Formula; observed; Theory; Calculated bandgap energy [eV]
stibnite diantimony trisulfide; band gap 1.7 eV (0 K); r²SCANh; 2.0